RPBE at r2SCAN's lattice gives the O-N pair (O_{P}–N_{P}) in zinc-blende indium monophosphide (charge +1, Cs symmetry, local vibrational mode: the highest of 6, mainly a stretch of In-N) (remark: the structure may be metastable in r2SCAN) a harmonic wavenumber (64-site cell, one k-point) of 468 cm-1.

DD-r2SCAN predicts that Sb substituting for N (Sb_{N}) in 2H-aluminium nitride (net spin 2 μB at charge +2 and 1 μB at charge +1) (remark: the spin is unsure; from an extrapolated curve; such barriers missed their lab check, and real ones can be far lower) has a classical capture barrier from the configuration-coordinate curves (hole capture at charge +1) of 0.58 eV.

rev-vdW-DF2 predicts that the decomposition of surface-bound CH3CH(CH3)OH to surface-bound CH3CH(CH3)O and H on Ru(0001) with 5.9 coadsorbed Cl atoms per nm² (1.02 nm² cell) (remark: this method missed its lab check on clean surfaces' barriers; any barrier to entering the layer is left out) has an energy of the transition state relative to the gas-phase reactant of 0.00 eV.

B3LYP-D4/C-PCM predicts that the first transition state in the aqueous cleavage of the In-N bond of In(OH)F(H2O)-NHIn(OH)2(H2O) (a cluster model of InN) by F⁻ (3 further explicit waters, etchant at 1 mol/L, a path on which the metal first binds the new group; at this point: In-F forms and In-O breaks) has a In-N distance (bond to the leaving group) of 2.168 Å, a magnitude of the imaginary frequency of 66 cm-1, a In-F distance (forming bond) of 2.444 Å and an angle between the forming bond and the bond to the leaving group of 80 degrees.

optB88-vdW//rev-vdW-DF2 gives *MoO(OH)Br2 → *MoOBr2 + *OH on the Si-terminated (110) facet of Mo5Si3 (remark: this method puts whole depositions too far uphill) a reaction energy (each species adsorbed separately) of -0.20 eV.

HSE gives the H-N pair (H_{i}–N_{O}) in hafnon (hafnium(IV) silicate) (in its lowest form at each charge) (remark: not checked against measurements) a lowest principal value of the elastic dipole (positive if it expands the crystal) (charge +2, Fermi level at the valence band top) of 1.8 eV, a middle principal value of the elastic dipole (positive if it expands the crystal) (charge +2, Fermi level at the valence band top) of 7.8 eV and a highest principal value of the elastic dipole (positive if it expands the crystal) (charge +2, Fermi level at the valence band top) of 12.3 eV.

r2SCAN+rVV10 with HSE06 band edges + a polaron self-interaction correction gives Sc substituting for Cd (Sc_{Cd}) in ordered Mg0.75Cd0.25Te in P-43m, no. 215 (an ordered alloy) (remark: this method missed its lab check on levels) a zero phonon line (hole capture at charge 0) of 1.90 eV, a relaxation energy (hole capture at charge 0) of 0.22 eV, a mean phonon energy (hole capture at charge 0) of 26 meV, a lower bound on the Huang Rhys factor (hole capture at charge 0) of 8.5, a classical barrier to nonradiative capture (hole capture at charge 0) of 3.19 eV and an emission width at 300 K (hole capture at charge 0) of 0.26 eV.

r2SCAN+rVV10 gives a gain peak (mostly the antisymmetric C-H stretch of CH3 bonded to Si) in the infrared difference spectrum (after less before, reacting groups only, field normal to the surface, 20 cm-1 line width) of the step SiMe3(NMe2) → SiMe3* + NMe2* on clean silicon (100) surface with p(2×2) dimer buckling (1.2 nm² cell) (remark: not checked against measurements; the product may have lower forms) an infrared intensity gained (per cell, as that of one line of the same height) of 20 km/mol.

r²SCAN predicts that cleavage along a (0001) plane decorated with H interstitials in carborundum in P63mc, no. 186 (4H polytype, 6.1 H per nm² or 1 per 2 primitive cells of the plane, neutral cell, cut between atomic planes 1.89 Å apart, with Si outermost on one side and C on the other) (remark: not checked against measurements; may depend on the slab's thickness) has a change in the relaxed work of separation per H atom (its segregation energy from the crystal to the new surface, negative if it embrittles) of -4.91 eV, a relative change in the relaxed work of separation (from the pure crystal's) of -68.6 % and a relaxed work of separation (both faces together) of 2.20 J/m².

r2SCAN on HSE06 geometries predicts that S substituting for O (S_{O}) in beta-gallium sesquioxide in C2/m, no. 12 (charge +1, spin 1/2, on the O site with 3 Ga at a mean 1.91 Å, about C1 symmetry, nucleus: O with 3 Ga at 1.85 to 1.92 Å, 3.24 Å from the atom with the most spin) (remark: this charge is never the stable one) has a quadrupole coupling eQVzz/h of ¹⁷O of 6.71 MHz and a net spin on the atom (in its Voronoi cell) of 0.033 electrons.

PBEsol with a finer k-mesh on r2SCAN+rVV10 geometries predicts that a short-circuited RuAl(110)/Hf0.5Zr0.5O2(001)/RuAl(110) capacitor with a ferroelectric Pca2_1 film (8 cation planes thick, ordered alloy, CsCl-type RuAl strained to fit the film, abrupt single-domain model, polarization counted from cubic fluorite) (remark: the same calculation in r2SCAN+rVV10 missed its lab check; includes any change in the interface's bonding) has a change in the electron barrier on polarization switching (pointing away from the electrode minus toward it) of -0.05 eV.

ωB97M-V//ωB97X-D3(BJ) gives the product complex for the gas-phase abstraction reaction B(CH3)3 + NH2 → B(CH2)(CH3)2 + NH3 (doublet) (remark: not checked against measurements) an enthalpy at 298 K relative to the separated reactants of -84.6 kJ/mol.

ωB97M-V/SMD//B3LYP-D4 predicts that water-induced Si–H scission in the Si model cluster SiH(SiH3)(OH)-H under aqueous conditions (3 further explicit waters, in pure water, associative path) (remark: this method missed its lab check) has a gas-phase electronic part of the Gibbs energy barrier at 25 °C of 54.0 kJ/mol, a continuum solvation part of the Gibbs energy barrier at 25 °C of 7.5 kJ/mol, a zero-point part of the Gibbs energy barrier at 25 °C of -0.8 kJ/mol, a thermal enthalpy part of the Gibbs energy barrier at 25 °C of -4.2 kJ/mol and an entropic (-TΔS) part of the Gibbs energy barrier at 25 °C of 49.0 kJ/mol.

r2SCAN on r2SCAN+rVV10 geometries predicts that an O atom (bonded to H, and to Ti of the surface) of intact adsorbed OH on (111) face of TiN with NH filling all positions of the missing next nitrogen layer (coverage 1.08 per nm²) (remark: an idealized termination; a bond of the surface opens) has a Bader charge of O (ground state) of -1.24 e, a Bader charge of O (with the core hole, counting its charge) of -0.84 e and an adsorbate's gain of Bader electrons with the core hole (which overstates the charge transfer) of 0.68.

r²SCAN predicts that an extra Cl atom in amorphous Ti42C17N41 (in one cell, at the most stable site, with nearby atoms Ti 2.36, Ti 2.37, Ti 2.44 Å away, without zero-point energy) (remark: not checked against measurements; a site's energy may be too low, if the glass itself settled; a most stable site has a host atom moved to another place, and a lower one may have been missed; a learned potential made the glass) has a solution energy at the most stable site (per atom, from Cl2 gas) of -1.81 eV.

transition-state theory on r2SCAN+rVV10 gives the reaction H2O → OH* + H* (dissociative adsorption) on monolayer hexagonal BN (1.35 nm² cell) (remark: this method missed its lab check on barriers) a log10 of the rate of crossing the barrier in s⁻¹ (from the gas at 1 Torr, per free site, 100 °C) of -16.4, a log10 of the rate of crossing the barrier in s⁻¹ (from the gas at 1 Torr, per free site, 200 °C) of -12.5, a log10 of the rate of crossing the barrier in s⁻¹ (from the gas at 1 Torr, per free site, 300 °C) of -10.0, a log10 of the rate of crossing the barrier in s⁻¹ (from the gas at 1 Torr, per free site, 400 °C) of -8.3 and a log10 of the rate constant of crossing the barrier in s⁻¹ (from the adsorbed state, 100 °C) of -9.7.